Calculated properties

formula & space group & system & theory & remark & result \\
\hline
rock-salt PbSe & Fm-3m & Bi on Pb's site, in the growth that favours it most & r2SCAN+rVV10 with HSE06 band edges & further charges may be stable & defect formation energy at the valence band maximum (q = +1) -0.37 eV; defect formation energy at the valence band maximum (q = 0) 0.35 eV \\
orthorhombic Y2TiO5 & - & Al atom occupying a Ti lattice site (Al_{Ti}) & r2SCAN with HSE06 band edges & - & charge-state transition level (-/0) referenced to the VBM 1.27 eV; charge-state transition level (-/0) under the CBM 3.92 eV \\
Mo(Se0.3665Te0.6335)2 & No. 194 & substitutionally disordered alloy & HSE06 & - & calculated Eg (with SOC) 1.28 eV; calculated smallest direct band-gap energy Eg,dir 1.53 eV; calculated bowing parameter b of the energy gap -0.06 eV \\
MgB2C2 & No. 64 & neutral C vacancy (V_{C}), site 8f at 0 0.08 0.77, C-rich & r²SCAN & - & ΔEf 3.85 eV \\